Formula  Symmetry  System  Theory  Average nearest-neighbor distance ⟨d$_{NN}$⟩ [Å]  Film thickness measured between the outermost atomic centers [Å]  Shortest interatomic distance d$_{min}$ [Å]
trigonal LiNiO$_6$I  P312  (11$\bar{2}$0)-oriented surface, 5.0 Å film  GGA-PBE  1.832  4.359  1.700